Computed values

NiPd₃Sb₂ (space group Cmc2₁) by DFT-r2SCAN → D_calc 10.22 g/cm³, energy relative to competing phases 30 meV per atom, cohesion energy 4.03 eV/atom, D(EF) 0.26 per eV per atom
Gd₂Te₅ (space group Cmcm) by vdW-DF-cx → D_calc 7.77 g/cm³, energy relative to competing phases -4 meV per atom, D(EF) 0.22 per eV per atom